Computed values

hexagonal Ti3Pd2PtIn3 (space group P-62m, no. 189)
functional: LAK
remark: doubtful: it includes the strain energy of another functional's geometry
mixing enthalpy with respect to P-62m TiPdIn and P-62m TiPtIn: 7.062 meV per atom